GFN1-xTB (tight binding) predicts that v_B[0] (site 7 of 9) in B₁₂P₆As₃BiSb₂ (Pm, #6) (24-atom cell) has a calculated gap between filled and empty levels of 0.000 eV. GGA-PBE predicts that a (001) thin film of mercury (about 8 Å thick, with Zn for the outermost Hg) has a mean distance to the nearest neighbour of 2.726 Å, a height between the outermost atoms of 3.169 Å and a distance from a replaced site to the nearest atom of the rest of the film of 2.726 Å. GGA-PBE predicts that the AgLiCl₂(101̄0) surface (R3̄m, #166) (5.4 Å film) has an ionization potential of 6.00 eV. GGA-PBE gives the Ta₃B₄(010) surface (Immm, #71) (8.2 Å film) (remark: doubtful: it includes the strain energy of another functional's geometry) a surface energy of 3.70 J/m2. r²SCAN+D3(BJ) gives the Mg₃STe₂(112̄0) surface (P3̄m1, #164) (10.0 Å film) an ionization potential of 4.85 eV. rev-vdW-DF2 gives a 2D sheet of CuSnO₂ (P4mm, #99) (4 layers) (remark: doubtful) a work function of 5.39 eV. GGA-PBEsol gives YSc₄N₅ (R3̄m, #166) a lattice constant a of 3.219 Å and a lattice constant c of 39.42 Å. PBE+D3(BJ) gives a 2D sheet of LuLaTe₆ (Amm2, #38) (1 layer) (remark: doubtful) a work function of 4.80 eV.